DFT results

orthorhombic CdHg3STe3 [#25] by r2SCAN+D4 → isotropic shear modulus μ (Hill approximation) 13.01 GPa, aggregate Young's modulus Y (VRH) 35.60 GPa, Poisson's ratio from the Hill-averaged bulk and shear moduli 0.368, longitudinal wave velocity of the polycrystalline aggregate 2.939 km s⁻¹, transverse wave speed c_T in a polycrystalline solid 1.344 km s⁻¹, Θ_D (elastic) 141.3 K